First-principles data

Formula; Space group; Case; Functional; Remark; Result
Ag5Al; P4/mmm; -; HISS; -; electronic density of states near the Fermi level (within about 0.2 eV) 0.236 states/eV per atom
ZrSn3S7Se; P3m1; -; rVV10; without LO-TO splitting; top zone-centre optical mode 328 cm^-1
Cu3Ni; Fm-3m; on the lattice of Cu3Al; r²SCAN; -; magnetic moment per atom 0.00 Bohr magnetons per atom
ordered Sn0.125Ge0.25Si0.625; Pmm2; (100)-plane biaxial strain: -2.4%; PBEsol; without LO-TO splitting; top zone-centre optical mode 483 cm^-1